DFT results

DFT (r2SCAN) gives Ge at the Σ11 (113)[1$\bar{1}$0] STGB in bcc Mo (most compressed Mo substitutional site, solute coverage 1/0.99 nm⁻²) (remark: this method missed its lab check) an energy change on moving the solute from a substitutional site in bulk Mo to the segregation site of -1.18 eV.
DFT (r2SCAN) predicts that vanadium at the coincidence-lattice interface between the (001) faces of Mo and TiN (substituting at the Mo site of greatest compression, areal density one solute per 0.79 nm², 8:9 cell matching, rotation angle 45°, TiN in-plane strains of -0.7% and -0.7%) (remark: not checked against measurements; an idealized interface, with no sites tried inside the TiN) has an energy change on moving the solute from a substitutional site in bulk Mo to the segregation site of -0.21 eV.
rev-vdW-DF2 gives Ti at the coincidence interface of Mo(110) with two sheets of graphene (one solute atom per 1.12 nm², matched at 16:22 surface cells, rotated by 6.2°, graphene strained by -0.1% and -2.6%) (remark: not checked against measurements; an idealized interface, with no sites tried inside the graphene) a minimum segregation energy over all sites, relative to a substitutional site in bulk Mo (negative if bound) of -0.52 eV.
DFT (r2SCAN) predicts that interfacial Cr in the Mo(110)/Ta-TaN(0001) coincidence interface (Ta-terminated TaN, WC structure type) (substituting on the most open Mo site, one solute atom per 1.05 nm², matched at 15:14 surface cells, rotated by 0.4°, TaN strained by 1.4% and -0.7%) (remark: not checked against measurements; an idealized interface, with no sites tried inside the TaN) has an energy change on moving the solute from a substitutional site in bulk Mo to the segregation site of 0.03 eV.
DFT (r2SCAN) predicts that Zn at the coincidence boundary between Mo (110) and 3C-SiC (111) terminated by Si (Γ = 1/0.84 atoms/nm², 6:5 interface supercell, twisted by 19.5°, SiC lattice strained 2.3% and 0.2%) (remark: not checked against measurements; an idealized interface, with no sites tried inside the SiC) has a minimum segregation energy over all sites, relative to a substitutional site in bulk Mo (negative if bound) of -0.11 eV.
DFT-PBEsol gives Mo(110)/bcc-Ta(110) (coincidence interface, interfacial solute: Sb) (1 solute per 0.63 nm², 9:8 surface unit cell match, twist angle 19.5°, Ta strain 1.1% and 1.1%) (remark: not checked against measurements; an idealized interface, with no sites tried inside the Ta; an atom of the conductor has entered the other material) a minimum segregation energy over all sites, relative to a substitutional site in bulk Mo (negative if bound) of -0.23 eV.
DFT (r2SCAN) gives Pd segregant at the coincidence interface between Mo(110) and β-Si$_{3}$N$_{4}$(0001) (Γ = 1/1.05 atoms/nm², 15:2 interface supercell, twisted by 19.5°, Si$_{3}$N$_{4}$ lattice strained 3.6% and 1.5%) (remark: not checked against measurements; an idealized interface, with no sites tried inside the Si3N4) a minimum segregation energy over all sites, relative to a substitutional site in bulk Mo (negative if bound) of -1.78 eV.